Relaxed structures from a DFT study of interstitial O at the perfect basal screw dislocation in GaN (P63mc)

They can include metastable forms and reference structures, such as a clean host or a free molecule. Learned potentials proposed many of the starting structures, and made any amorphous part.

The defect in the dipole's cell (Ga288N288O, charge -2), relaxed in r2SCAN:
577
Lattice="16.6421 -15.5336 1.5917 16.5744 15.5336 -1.592 0 0 12.7345" pbc="T T T"
N 23.27 7.485 -0.752
Ga 10.364 8.084 -0.609
N 12.206 7.452 -0.464
Ga 21.428 8.098 -0.537
N 21.433 10.048 -0.51
Ga 12.205 10.671 -0.477
N 21.452 4.886 -0.415
Ga 12.22 5.501 -0.405
N 17.741 7.454 -0.409
Ga 15.901 8.09 -0.394
N 15.899 10.041 -0.4
Ga 17.739 10.678 -0.402
N 15.916 4.865 -0.3
Ga 17.754 5.503 -0.31
N 17.731 12.629 -0.329
Ga 15.892 13.265 -0.301
N 12.202 2.265 -0.168
Ga 21.438 2.93 -0.218
N 17.75 2.278 -0.085
Ga 15.91 2.914 -0.115
Ga 29.771 2.918 0.136
N 15.935 -0.314 0.161
Ga 12.237 0.321 0.19
Ga 17.768 0.331 0.159
N 3.857 2.272 0.202
N 26.07 2.279 0.226
Ga 15.932 -2.263 0.316
N 21.465 -0.299 0.271
N 12.247 -2.908 0.389
N 17.769 -2.9 0.357
N 10.427 -0.319 0.376
Ga 23.268 0.404 0.41
Ga 10.411 -2.261 0.522
Ga 21.47 -2.254 0.472
Ga 26.104 5.563 0.536
N 10.41 -5.477 0.621
Ga 7.61 2.9 0.565
N 7.614 4.851 0.621
Ga 23.313 -4.836 0.702
N 23.308 -2.873 0.712
Ga 24.332 3.064 0.658
N 24.278 4.972 0.825
Ga 24.213 8.106 0.826
Ga 6.7 -4.844 0.909
N 6.688 -2.892 0.946
N 27.009 -5.497 0.965
Ga 9.443 5.486 0.976
N 9.43 7.44 0.966
Ga 27.008 -2.264 1.077
N 20.506 7.452 1.075
Ga 13.134 8.088 1.134
N 13.135 10.038 1.119
Ga 20.504 10.681 1.1
N 28.844 -2.913 1.208
Ga 4.852 -2.271 1.162
N 27.015 -0.314 1.212
N 13.15 4.861 1.209
Ga 20.524 5.495 1.195
N 14.975 7.454 1.196
Ga 18.668 8.089 1.173
N 18.664 10.041 1.18
Ga 14.973 10.676 1.193
Ga 6.643 0.35 1.305
N 9.392 2.249 1.254
N 18.686 4.863 1.286
Ga 14.984 5.503 1.273
N 14.967 12.626 1.275
Ga 18.656 13.266 1.27
N 4.834 -0.322 1.382
N 32.529 -0.319 1.446
Ga 28.843 0.318 1.395
Ga 13.136 2.913 1.411
Ga 1.145 0.326 1.471
N 14.967 2.271 1.478
N 20.555 2.28 1.481
Ga 18.704 2.909 1.485
N 15.019 -13.265 1.693
Ga 18.68 -12.615 1.739
Ga 15 0.325 1.731
N 28.86 2.266 1.711
N 13.176 -0.318 1.795
N 18.706 -0.312 1.775
Ga 20.545 0.34 1.835
Ga 4.794 2.922 1.835
Ga 27.06 2.94 1.808
N 13.194 -10.666 1.934
N 18.698 -10.664 1.903
Ga 15.027 -10.026 1.893
N 15.009 -2.905 1.919
Ga 18.699 -2.264 1.941
Ga 20.536 -10.024 2
N 15.015 -8.077 1.98
Ga 13.178 -7.434 2.033
Ga 18.697 -7.441 2.012
N 18.699 -5.491 2.013
Ga 15.012 -4.853 1.992
Ga 13.171 -2.264 1.956
Ga 9.442 0.321 1.96
N 6.586 2.239 2.025
N 20.534 -8.076 2.106
N 13.175 -5.488 2.059
Ga 20.54 -4.856 2.099
N 20.533 -2.906 2.054
N 27.024 4.883 2.086
N 9.49 -8.034 2.183
Ga 9.476 -4.842 2.231
N 9.464 -2.896 2.153
N 24.226 -0.213 2.239
O 23.344 2.622 2.205
Ga 6.664 5.483 2.202
Ga 24.236 -7.452 2.322
N 24.241 -5.497 2.306
Ga 24.228 -2.204 2.325
N 23.275 7.468 2.432
N 7.639 -5.477 2.477
Ga 26.072 -4.847 2.54
Ga 7.638 -2.254 2.529
Ga 23.291 5.517 2.464
N 26.056 -2.889 2.633
N 10.39 4.851 2.607
Ga 10.365 8.078 2.569
Ga 21.435 8.093 2.646
N 7.684 -0.314 2.746
N 12.207 7.45 2.718
N 21.435 10.045 2.674
Ga 12.205 10.672 2.705
N 3.918 -2.902 2.755
Ga 29.769 -2.27 2.825
Ga 26.051 0.34 2.806
Ga 10.376 2.906 2.843
N 21.472 4.865 2.792
Ga 12.22 5.499 2.777
N 17.738 7.455 2.77
Ga 15.899 8.09 2.787
N 15.898 10.041 2.783
Ga 17.738 10.677 2.781
N 15.907 4.865 2.878
Ga 17.744 5.504 2.863
N 17.73 12.628 2.853
Ga 15.891 13.264 2.881
N 2.072 -0.318 3.038
N 29.768 -0.32 2.979
Ga 3.899 0.336 3.023
N 12.204 2.265 3.011
Ga 31.599 0.32 3.054
N 17.715 2.269 3.067
Ga 15.891 2.915 3.051
Ga 21.532 2.901 3.072
N 17.758 -13.262 3.309
Ga 15.929 -12.62 3.308
N 15.926 -0.318 3.34
Ga 17.758 0.324 3.332
Ga 29.751 2.912 3.337
Ga 12.238 0.32 3.371
N 3.857 2.271 3.386
N 26.13 2.269 3.363
N 15.941 -10.67 3.475
Ga 17.776 -10.029 3.5
N 17.766 -2.908 3.533
Ga 15.93 -2.267 3.497
N 21.453 -0.344 3.483
N 21.463 -10.66 3.593
Ga 12.28 -10.016 3.552
N 12.256 -8.068 3.631
N 17.772 -8.08 3.594
Ga 15.934 -7.441 3.575
N 15.933 -5.492 3.586
Ga 17.772 -4.857 3.595
N 12.248 -2.908 3.572
N 10.428 -0.321 3.559
Ga 21.466 -7.451 3.715
N 21.468 -5.5 3.706
Ga 12.251 -4.851 3.658
Ga 10.412 -2.263 3.707
Ga 21.452 -2.286 3.661
Ga 7.61 2.899 3.748
Ga 24.414 3.027 3.708
Ga 26.104 5.543 3.728
Ga 10.42 -7.416 3.767
N 10.412 -5.474 3.811
N 7.614 4.85 3.804
N 23.302 -8.097 3.89
Ga 23.307 -4.858 3.877
N 23.296 -2.904 3.89
Ga 23.283 0.259 3.87
N 24.28 4.917 4.017
Ga 24.209 8.083 4.015
N 27.01 -5.503 4.137
Ga 6.702 -4.847 4.096
N 6.689 -2.894 4.132
N 9.433 7.438 4.149
Ga 9.444 5.484 4.16
Ga 4.853 -2.272 4.347
Ga 27.002 -2.264 4.265
N 20.5 7.452 4.253
Ga 13.134 8.086 4.316
N 13.134 10.036 4.3
Ga 20.505 10.675 4.283
N 28.842 -2.913 4.39
N 27.005 -0.314 4.407
N 9.393 2.249 4.437
N 13.148 4.86 4.392
Ga 20.502 5.499 4.359
N 14.975 7.454 4.379
Ga 18.662 8.089 4.354
N 18.663 10.041 4.363
Ga 14.972 10.674 4.376
Ga 6.643 0.349 4.489
N 18.658 4.87 4.463
Ga 14.981 5.503 4.455
N 14.968 12.624 4.458
Ga 18.657 13.264 4.453
N 4.834 -0.323 4.566
N 32.529 -0.32 4.628
Ga 28.829 0.317 4.585
N 23.155 2.041 4.649
N 20.389 2.25 4.626
Ga 13.132 2.912 4.593
Ga 18.605 2.918 4.646
Ga 1.144 0.325 4.654
N 14.963 2.271 4.659
N 15.006 -13.265 4.885
Ga 18.679 -12.616 4.925
Ga 14.996 0.323 4.912
N 28.813 2.264 4.915
N 13.172 -0.32 4.979
N 18.661 -0.334 4.96
Ga 20.485 0.318 5.001
Ga 4.795 2.921 5.019
Ga 26.983 2.905 5.046
N 13.187 -10.672 5.127
N 18.697 -10.666 5.088
Ga 15.022 -10.031 5.082
N 15.008 -2.908 5.102
Ga 13.17 -2.266 5.14
Ga 18.682 -2.279 5.126
Ga 9.442 0.32 5.143
Ga 20.535 -10.028 5.184
N 15.013 -8.081 5.165
Ga 13.176 -7.44 5.222
Ga 18.693 -7.448 5.196
N 13.173 -5.493 5.246
N 18.69 -5.5 5.197
Ga 15.011 -4.856 5.177
N 20.514 -2.934 5.24
N 6.587 2.238 5.208
N 20.532 -8.081 5.29
Ga 20.532 -4.877 5.282
N 9.463 -2.902 5.339
N 27.003 4.852 5.289
N 9.488 -8.053 5.368
Ga 9.474 -4.85 5.419
Ga 6.665 5.481 5.387
Ga 24.235 -7.46 5.505
N 24.241 -5.505 5.491
Ga 24.25 -2.344 5.526
N 24.293 -0.436 5.456
N 23.271 7.415 5.62
N 7.637 -5.495 5.663
Ga 26.087 -4.884 5.727
Ga 7.638 -2.256 5.713
Ga 23.276 5.447 5.659
N 26.088 -2.943 5.824
N 10.39 4.85 5.792
Ga 10.367 8.069 5.758
Ga 21.437 8.079 5.825
N 3.919 -2.906 5.939
N 7.684 -0.315 5.929
N 21.429 4.841 5.95
N 12.211 7.447 5.902
N 21.438 10.033 5.855
Ga 12.209 10.664 5.89
Ga 29.77 -2.274 6.006
Ga 26.032 0.294 6.023
Ga 10.376 2.905 6.027
Ga 12.221 5.496 5.961
Ga 17.735 5.508 6.048
N 17.735 7.457 5.955
Ga 15.896 8.091 5.971
N 15.897 10.041 5.966
Ga 17.738 10.677 5.964
N 17.731 12.627 6.037
N 22.961 2.042 6.102
N 15.899 4.865 6.063
Ga 15.893 13.263 6.064
N 2.073 -0.32 6.22
N 29.771 -0.324 6.16
Ga 3.9 0.335 6.206
Ga 31.6 0.319 6.236
N 12.204 2.264 6.197
Ga 15.87 2.915 6.244
Ga 21.248 2.9 6.209
N 17.689 2.269 6.268
N 17.756 -13.263 6.494
Ga 15.927 -12.622 6.493
N 15.912 -0.322 6.527
Ga 17.738 0.322 6.519
Ga 29.741 2.91 6.518
Ga 12.237 0.319 6.555
N 25.97 2.241 6.615
N 3.858 2.27 6.57
N 15.939 -10.672 6.661
Ga 12.262 -10.033 6.744
Ga 17.775 -10.03 6.686
N 17.759 -2.914 6.724
Ga 15.923 -2.27 6.683
N 21.395 -0.392 6.66
N 10.427 -0.322 6.743
N 21.463 -10.661 6.778
N 12.247 -8.082 6.817
N 17.77 -8.082 6.781
Ga 15.933 -7.444 6.76
N 15.93 -5.496 6.772
Ga 12.247 -4.858 6.843
Ga 17.769 -4.862 6.781
N 12.246 -2.913 6.756
Ga 21.433 -2.322 6.844
Ga 21.462 -7.458 6.901
N 21.459 -5.509 6.895
Ga 10.41 -2.265 6.891
Ga 23.218 0.206 6.894
Ga 7.611 2.898 6.933
Ga 26.051 5.487 6.919
Ga 10.409 -7.437 6.959
N 10.408 -5.49 6.998
N 7.614 4.85 6.99
N 23.302 -8.098 7.077
Ga 23.301 -4.888 7.073
N 23.278 -2.945 7.091
N 24.218 4.824 7.246
Ga 24.2 8.075 7.192
N 27.016 -5.515 7.332
Ga 6.701 -4.851 7.277
N 6.688 -2.898 7.315
Ga 24.197 2.878 7.29
Ga 9.446 5.481 7.346
N 9.434 7.434 7.337
N 20.499 7.453 7.435
Ga 4.853 -2.274 7.53
Ga 27.015 -2.283 7.45
Ga 20.497 5.506 7.543
Ga 13.134 8.084 7.502
Ga 18.661 8.091 7.538
N 13.137 10.033 7.487
N 18.663 10.041 7.547
Ga 20.505 10.673 7.464
N 28.852 -2.921 7.576
N 27.026 -0.332 7.596
N 9.395 2.249 7.622
N 13.147 4.86 7.578
N 18.656 4.869 7.646
Ga 14.98 5.503 7.643
N 14.975 7.454 7.565
Ga 14.974 10.674 7.56
N 14.972 12.623 7.642
Ga 18.657 13.263 7.636
N 4.835 -0.324 7.749
Ga 6.644 0.349 7.672
N 32.532 -0.321 7.809
Ga 1.146 0.324 7.837
Ga 28.84 0.313 7.767
N 20.383 2.25 7.837
Ga 13.127 2.912 7.782
Ga 18.588 2.919 7.849
N 14.957 2.271 7.855
N 15 -13.266 8.067
Ga 18.681 -12.617 8.108
N 18.653 -0.33 8.145
Ga 14.991 0.323 8.101
N 28.801 2.262 8.093
N 13.168 -0.321 8.165
Ga 20.475 0.315 8.184
Ga 4.796 2.921 8.203
Ga 26.969 2.904 8.22
N 13.184 -10.676 8.312
N 18.698 -10.666 8.272
Ga 15.018 -10.032 8.265
N 15.005 -2.909 8.289
Ga 13.167 -2.268 8.324
Ga 18.678 -2.277 8.312
Ga 9.443 0.321 8.326
Ga 20.535 -10.029 8.37
N 15.01 -8.082 8.35
Ga 13.171 -7.444 8.404
Ga 18.693 -7.446 8.381
N 13.172 -5.497 8.429
N 18.69 -5.498 8.384
Ga 15.009 -4.858 8.362
N 20.512 -2.924 8.444
N 6.588 2.238 8.392
N 20.532 -8.081 8.479
Ga 20.531 -4.871 8.475
N 9.463 -2.904 8.522
N 24.278 -0.364 8.537
N 26.994 4.85 8.471
N 9.467 -8.093 8.554
Ga 9.47 -4.853 8.601
Ga 6.665 5.482 8.572
Ga 24.238 -7.465 8.694
N 24.244 -5.512 8.683
Ga 24.243 -2.302 8.685
N 7.634 -5.502 8.843
N 23.27 7.437 8.807
Ga 26.083 -4.877 8.911
Ga 7.638 -2.255 8.896
Ga 23.267 5.481 8.86
Ga 10.367 8.075 8.943
N 26.076 -2.929 9.005
N 23.17 2.21 9.031
N 10.391 4.85 8.979
Ga 21.433 8.085 9.011
N 21.436 10.038 9.039
N 3.919 -2.908 9.121
N 7.685 -0.315 9.112
N 21.43 4.868 9.13
Ga 12.221 5.498 9.148
N 12.21 7.449 9.088
N 17.737 7.458 9.14
Ga 12.209 10.666 9.074
Ga 17.738 10.677 9.148
Ga 29.776 -2.275 9.19
Ga 26.053 0.308 9.19
Ga 10.376 2.905 9.214
N 15.903 4.866 9.249
Ga 17.739 5.509 9.236
Ga 15.897 8.091 9.156
N 15.898 10.041 9.151
N 17.732 12.628 9.221
Ga 15.893 13.264 9.249
N 29.782 -0.324 9.341
Ga 21.39 2.913 9.329
N 2.074 -0.32 9.403
Ga 3.9 0.336 9.389
Ga 31.608 0.32 9.417
N 12.205 2.266 9.387
Ga 15.874 2.917 9.436
N 17.695 2.271 9.467
N 17.757 -13.263 9.675
Ga 15.929 -12.621 9.671
N 15.915 -0.32 9.713
Ga 12.237 0.321 9.742
Ga 17.741 0.326 9.71
Ga 29.749 2.914 9.689
N 15.942 -10.671 9.842
N 21.44 -0.324 9.825
N 26.01 2.25 9.815
N 3.859 2.27 9.753
Ga 12.252 -10.032 9.922
Ga 17.777 -10.028 9.869
Ga 15.933 -7.442 9.943
N 12.245 -2.913 9.941
N 17.76 -2.907 9.913
Ga 15.923 -2.267 9.868
N 10.427 -0.321 9.927
N 21.464 -10.661 9.963
N 12.241 -8.081 9.999
N 17.771 -8.078 9.966
N 15.932 -5.493 9.955
Ga 12.244 -4.859 10.024
Ga 17.77 -4.856 9.967
Ga 21.459 -2.276 10.025
Ga 23.247 0.351 9.965
Ga 10.401 -7.444 10.132
Ga 21.466 -7.45 10.087
N 21.468 -5.498 10.081
Ga 10.411 -2.263 10.073
Ga 7.611 2.899 10.117
Ga 26.06 5.509 10.102
N 10.406 -5.494 10.176
N 7.615 4.851 10.173
N 23.302 -8.097 10.264
Ga 23.307 -4.863 10.253
N 23.293 -2.91 10.262
Ga 24.223 2.919 10.43
N 24.23 4.866 10.432
Ga 24.206 8.101 10.372
N 27.014 -5.508 10.515
Ga 6.699 -4.848 10.457
N 6.688 -2.896 10.496
Ga 9.444 5.487 10.529
N 9.432 7.441 10.52
Ga 27.018 -2.276 10.63
N 20.501 7.457 10.622
Ga 20.503 10.678 10.648
Ga 4.852 -2.273 10.712
Ga 20.503 5.507 10.731
Ga 13.135 8.086 10.687
Ga 18.662 8.092 10.723
N 13.136 10.036 10.672
N 18.663 10.042 10.731
Ga 14.974 10.674 10.745
N 28.853 -2.919 10.758
N 27.037 -0.327 10.765
N 9.393 2.249 10.806
N 13.151 4.861 10.764
N 18.667 4.871 10.83
Ga 14.986 5.503 10.83
N 14.977 7.454 10.75
N 14.97 12.624 10.827
Ga 18.656 13.265 10.82
N 4.834 -0.323 10.932
Ga 6.643 0.35 10.856
Ga 28.852 0.317 10.945
N 32.533 -0.32 10.994
Ga 1.147 0.325 11.02
N 14.969 2.274 11.047
N 20.464 2.278 10.982
Ga 13.135 2.914 10.97
Ga 18.646 2.92 11.019
N 15.005 -13.265 11.244
Ga 18.682 -12.615 11.289
N 13.174 -0.318 11.349
N 18.684 -0.316 11.323
Ga 14.998 0.325 11.288
N 28.836 2.265 11.27
Ga 15.021 -10.029 11.444
Ga 20.509 0.345 11.365
Ga 4.795 2.922 11.386
Ga 27.021 2.927 11.382
N 13.187 -10.671 11.486
N 18.7 -10.664 11.454
N 15.011 -8.079 11.532
Ga 15.01 -4.854 11.545
N 15.007 -2.906 11.475
Ga 13.169 -2.266 11.508
Ga 18.692 -2.265 11.493
Ga 9.442 0.321 11.51
Ga 20.537 -10.024 11.553
Ga 13.173 -7.439 11.582
Ga 18.697 -7.439 11.564
N 13.173 -5.492 11.61
N 18.699 -5.488 11.566
N 20.531 -2.898 11.618
N 6.586 2.239 11.576
N 27.018 4.873 11.643
N 9.47 -8.074 11.738
N 20.534 -8.075 11.662
Ga 20.54 -4.852 11.656
N 9.464 -2.898 11.704
N 24.292 -0.316 11.697
Ga 9.474 -4.844 11.779
Ga 6.664 5.485 11.754
Ga 24.236 -7.451 11.878
N 24.242 -5.495 11.865
Ga 24.249 -2.256 11.857
N 7.637 -5.483 12.024
Ga 23.274 5.545 12.023
Ga 26.081 -4.862 12.092
Ga 7.638 -2.254 12.079
N 23.208 2.234 12.135
N 26.075 -2.913 12.183
N 10.39 4.851 12.16
N 3.918 -2.904 12.304
N 7.684 -0.314 12.296
Ga 29.773 -2.273 12.375
Ga 26.064 0.331 12.351
Ga 10.375 2.906 12.396
N 29.778 -0.323 12.527
N 2.072 -0.319 12.588
Ga 3.9 0.337 12.573
Ga 31.607 0.32 12.603
N 17.761 -13.262 12.857
Ga 15.934 -12.619 12.851
N 15.943 -10.669 13.022
Ga 17.778 -10.026 13.05
N 21.464 -10.66 13.145
Ga 12.271 -10.019 13.1
N 17.773 -8.076 13.146
Ga 15.936 -7.439 13.124
N 15.936 -5.49 13.137
Ga 17.774 -4.851 13.149
N 12.251 -8.07 13.18
Ga 12.249 -4.852 13.207
Ga 10.414 -7.421 13.309
Ga 21.469 -7.441 13.268
N 21.476 -5.487 13.26
N 23.302 -8.094 13.444
